DFT results

Crystal & Symmetry & Theory & Bulk electronic density of states at E$_{F}$ [states/(eV atom)] \\
\hline
Ta$_{2}$N (ditantalum nitride) & #164 & RPBE on rescaled r2SCAN geometries & 0.400 \\
Ti (titanium) & #194 & PBEsol on rescaled r2SCAN geometries & 0.924 \\